Simulation summary

1. H-terminated Si(001)-(2×1), reaction GaCH3(g) + H* → GaH(CH3)* (insertion in a surface bond) at a surface Ge atom next to Ge, 2.36 nm² surface cell: r²SCAN+rVV10 Ga-Ge distance at the transition state (a bond that the reaction forms) 2.88 Å, Ga-H distance at the transition state (a bond that the reaction forms) 1.64 Å, Ge-H distance at the transition state (a bond that the reaction breaks) 1.92 Å, lower bound on the transition state's imaginary frequency 424 cm-1
2. a Si dangling bond (backed by three Si) with N in place of the Si near the interface of SiO2 on Si(001), 0.8 Å into the Si from interface 2: HISS (remark: one site in one model; one charge is only metastable; the same calculation in HSE06 missed its lab check) transition level above valence band of Si (-1/-2) 1.93 eV
3. reaction of HfCl4 with PH3 to form Hf(PH2)Cl3 and HCl in the gas phase: ωB97X-D3(BJ) activation entropy at 298 K and 1 bar (from separated reactants, singlet path) -128.5 J/(mol K), zero-point contribution to the activation enthalpy (from separated reactants, singlet path) -3.7 kJ/mol
4. gaseous MoH(CO), name: carbonylhydridomolybdenum: binary-encounter-Bethe (BEB) theory on G0W0 levels//ωB97X-D3(BJ) (remark: not checked against measurements) total electron-impact ionization cross section at 10 eV 0.584 Å², total electron-impact ionization cross section at 12 eV 1.71 Å², total electron-impact ionization cross section at 15 eV 3.16 Å², total electron-impact ionization cross section at 20 eV 5.15 Å², total electron-impact ionization cross section at 30 eV 7.74 Å², total electron-impact ionization cross section at 50 eV 9.53 Å²
5. W_i (within the layer) in free-standing single-layer WSi2N4: HSE (remark: the same atoms are lower as another defect; such values missed their lab check) transition level above valence band (+1/0) 0.50 eV, transition level below conduction band (+1/0) 2.13 eV, transition level relative to the vacuum level (+1/0) -4.98 eV, transition level above valence band (0/-1) 2.28 eV, transition level below conduction band (0/-1) 0.36 eV, transition level relative to the vacuum level (0/-1) -3.21 eV
6. reconstructed amorphous SiO2 with free OH, plus 4.1 HCl per nm², recoil ejection of SiCl2 from the surface, single trajectory, recoil energy 32.21 eV, whole SiCl2 group kicked along the outward surface normal, 2 Si–O bonds to the surface, group's Si atom 1.29 Å below the topmost atom, 1.45 nm² cell, 0 K: r²SCAN molecular dynamics (remark: a learned potential made the glass) rise of the SiCl2 (at 6.83 fs) 0.53 Å, rise of the SiCl2 (at 13.76 fs) 1.04 Å, rise of the SiCl2 (at 20.9 fs) 1.51 Å, rise of the SiCl2 (at 29.68 fs) 2.05 Å, rise of the SiCl2 (at 37.76 fs) 2.51 Å, rise of the SiCl2 (at 47.78 fs) 3.06 Å
7. reaction Al(C2H5)(EtCp)* → Al(EtCp)* + C2H5* on Al/Ru-terminated RuAl(110): rev-vdW-DF2 Al-C distance in the transition state (breaking bond) 2.49 Å, magnitude of the transition state's imaginary frequency (rigid slab) 91 cm-1, net Bader charge on the adsorbate in the transition state 0.15 e, zero-point correction to the forward barrier -0.04 eV
8. the reaction CH3C(CH)CH2* → CH3CCH2* + CH* on Al/Cu-terminated η2-CuAl(001) (axes b < c < a): rev-vdW-DF2 (remark: this method missed its lab check) activation barrier from the adsorbed reactant 2.32 eV
9. Ru2Al3 (I4/mmm), F at a vacancy of Ru near Ru on Al's site, replacing one 2a Al atom: r²SCAN relaxation volume (245-site supercell) 5.2 Å³, distance from the defect atom to the nearest Al atom 1.81 Å, Bader charge of the F defect atom -1.09 e
10. amorphous indium-gallium oxide (1:1 In:Ga), In atom (with a share of the trapped electrons; neighbours O at 2.06, 2.11 and 2.24 Å; nearest metal In at 2.79 Å; 4.55 Å from the defect) at interstitial H (charge -1; as a hydroxyl; nearest metals Ga at 2.3 Å, Ga at 2.6 Å, In at 2.6 Å, Ga at 2.7 Å and In at 2.7 Å): HSE06 on r²SCAN geometries (remark: such values missed their lab check, which had only other elements; a learned potential made the glass; metals trap two of the electrons, and in HSE06 such forms are almost never as stable as charge +1; includes a lasting rearrangement of the glass) quadrupole coupling C_Q of ¹¹⁵In 431 MHz, field-gradient asymmetry η 0.34
11. CH2CCHC(CH2)OH adsorbate on a Ni/Si-terminated NiSi(010) slab (bulk axes b < a < c): r²SCAN+rVV10//rev-vdW-DF2 (remark: the same calculation in rev-vdW-DF2 missed its lab check on binding energies) harmonic free energy of adsorption at 10 Pa (200 °C) -2.43 eV, harmonic free energy of adsorption at 10 Pa (300 °C) -2.12 eV, harmonic free energy of adsorption at 10 Pa (400 °C) -1.80 eV
12. Ga vacancy holding 2 added H near the Al2SiO5-on-GaN(0001) interface, d = 3.5 Å into GaN, interface 1: Ga-polar GaN(0001)/Al2SiO5: HSE (remark: one site in one model; a metastable level; includes a wider rearrangement of the stack; an unsure charge correction; this method missed its lab check) transition level above valence band of GaN (+3/+2) 1.72 eV
13. vanadium nitride (VN) (No. 187), vacancy-assisted Be migration, substitutional on the N site, paired with V_N: r²SCAN (remark: not checked against measurements; a structure wasn't relaxed in its final electronic state; activation energies built on it missed their lab check) migration barrier (within the (001) plane) 3.32 eV, upper bound on the migration barrier (in all three dimensions) 3.92 eV, top of the highest hop in which the guest moves (above the lowest guest-vacancy pair) 2.31 eV
14. thermal ALD of W on W(110) from W((CH3)3CN)2(N(CH3)2)2, then AlH3(N(CH3)3), doses: 10 Pa for 2 s then 100 Pa for 10 s, with 5 s purges: a mean-field microkinetic model on optB88-vdW//rev-vdW-DF2 (worse than guessing on published processes) (remark: this model missed its lab check; the model has no sink for the precursor's carbon, so any that stays limits growth; the cycles deposit an excess of the co-reactant's metal, with solid AlN favoured; the co-reactant alone keeps depositing its own metal; not yet steady) net W growth per cycle (200 °C) 0.00 atoms/nm², net W growth per cycle (300 °C) 0.00 atoms/nm²
15. A-lanthanum oxide, Cu_La: r²SCAN (remark: the spin is unsure) unpaired electrons (charge +4) 2, unpaired electrons (charge +3) 1, unpaired electrons (charge +2) 0.0, unpaired electrons (charge 0) 0.0, unpaired electrons (charge -1) 1, unpaired electrons (charge -2) 0.0
16. excess Rh atom in non-crystalline Sc2O3, q = +1, average of the lowest-energy sites of the cells: r²SCAN (remark: this method missed its lab check; a learned potential made the glass) distance from Rh to its nearest atom 2.02 Å